[r2SCAN] NaCoF3 (Pnma), (100) surface, 11.2 Å film (remark: not the ground state): electron affinity χ = 3.86 eV
[r2SCAN] (111)-oriented cubic Ba2OsH6 surface (Fm-3m), 13.8 Å film: electron affinity χ = 0.62 eV
[HSE06] YInSe3 (P21/m), (010) surface, 8.3 Å film: electron affinity χ = 3.95 eV
[HSEsol] (11-20)-oriented trigonal TaAlN2 surface (P3m1), 6.2 Å film: electron affinity χ = 2.93 eV
[PBEsol] LiCl2 (P-1), (100) surface, 14.0 Å film: electron affinity χ = 4.33 eV
[HSEsol] gray As, two-dimensional structure, 1 layer: electron affinity χ = 3.65 eV
[SG4] (100)-oriented tetragonal NaLi2AgI4 surface (I-42m), 16.5 Å film: electron affinity χ = 3.25 eV
[HISS+SOC] (10-11)-oriented rhombohedral Li6UO6 surface (R-3m), 5.2 Å film: electron affinity χ = 1.27 eV
[HISS] (010)-oriented monoclinic YSbS3 surface (P21/m), 8.1 Å film: electron affinity χ = 3.68 eV
[rev-vdW-DF2] rhombohedral NbPo2H (R3m), two-dimensional structure, 3 layers: electron affinity χ = 3.67 eV
[r2SCAN+rVV10] orthorhombic PdGeS3 (Cmc21), two-dimensional structure, 2 layers: electron affinity χ = 4.81 eV
[BEEF-vdW] rhombohedral ZrSn2Se6 (R-3), two-dimensional structure, 3 layers: electron affinity χ = 5.97 eV